compound; symmetry; system; method; remark; result
WMo; Fd-3m; (110) surface; r2SCAN; -; WF 4.7 eV
rhombohedral Mg15O48Sn16Zn; R3; -; r2SCANh; -; calculated band gap Eg 4.3 eV
Zr4GaC3; P63/mmc; face: (0 0 1); r2SCAN; -; "(001) surface energy (lowest-energy termination) 1.96 J m⁻²; Φ_(001) (most stable termination) 4.49 eV"
triclinic As25Ga27N2; P1; (-111) facet; the study of adsorption in HSE06 (starting from r2SCAN's structures); on one of two sides that nearly tie; E_ads(S) from HSE06 0.09 eV
As4Te4; P21/c; (12-1) surface; r2SCAN+rVV10; -; surface energy σ 0.2 J m⁻²
orthorhombic FeGe3Mn2; Cmmm; hydrogen interstitial (H(i)); r2SCAN; -; "binding energy Eb of one inserted H atom 0.10 eV; relaxation volume of one H interstitial 0.4 Å^3"
tetragonal Heusler FeRh2Sn; -; -; r2SCAN; -; atomic volume 15 Å3/atom
hexagonal Bi3NiTh5; P6_3/mcm; (11-20) facet, no spin; r2SCAN; -; surface energy σ 0.9 J m⁻²
cubic GeTe8V4; F-43m; -; r2SCAN; -; "mass per unit volume 6.13 g cm⁻³; ΔE vs. competing phases 48 meV/atom; cohesion energy 3.58 eV atom⁻¹; Fermi-level density of states 1.08 per eV per atom"
orthorhombic Be2CdS3; Fdd2; gap: G0W0; the Bethe-Salpeter equation (on r2SCAN's bands); -; "S1 exciton binding energy (BSE) 0.183 eV; splitting between the lowest singlet and the first non-dark singlet 183 meV; exciton singlet–triplet splitting 5.6 meV"
Sb2AsS2; C2/m; -; G0W0 with spin-orbit coupling; -; calculated band gap Eg 0.6 eV
orthorhombic Cu13Pd3; Amm2; -; r2SCAN; -; "mass per unit volume 9.77 g cm⁻³; ΔE vs. competing phases 13 meV/atom; cohesion energy 4.00 eV atom⁻¹; Fermi-level density of states 0.29 per eV per atom"
hexagonal BaCl6Th; P-6; -; r2SCAN+rVV10; -; "mass per unit volume 4.27 g cm⁻³; ΔE vs. competing phases 9 meV/atom; cohesion energy 4.80 eV atom⁻¹"
tetragonal LiSr8; I4/mmm; -; r2SCAN; -; bulk elastic modulus 11 GPa
Co3Ge2Si; P1; (001) surface; r2SCAN; on the second side of (001), next to Co; "activation barrier Ea for H2O(ads) dissociation calculated with the r2SCAN functional 1.31 eV; r2SCAN activation energy for H2O dissociation from the gas phase 0.67 eV; H2O dissociation TS energy (r2SCAN) 0.668 eV"
rhombohedral PdPr3Pt8; R3m; -; r2SCAN; 4f moments left out; net magnetization 0.0 μ_B/atom